DFT results

underdense amorphous InGaZnO₄ of density 5.53 g/cm³, O atom (bonded to 2 In and 2 Zn at 1.95 to 2.21 Å), defect-free, melt-quenched sample 6 by DFT (r2SCAN) (remark: such values missed their lab check; a learned potential made the glass) -> ¹⁷O quadrupole coupling C_Q (eQV_zz/h) 1.72 MHz, EFG asymmetry parameter η 0.63